rev-vdW-DF2 predicts that the band of the Si-O stretch of OH bonded to Si (mixed with the bend of OH bonded to Si; motion of the slab's own bonds; the lower in wavenumber of 2 such; 2 modes per cell) at the reacting site before the step B-O-H* + HfCl4 → B-O-HfCl3* + HCl (earlier: BCl3 binds at O-H and loses Cl as HCl, then H2O replaces the grafted group's Cl with OH, releasing HCl (twice)) on (101)-oriented alpha-cristobalite SiO₂ with 4.9 Q3 Si-OH surface sites per nm² (1.6 nm² cell) has a mean length of the stretching bonds of 1.640 Å.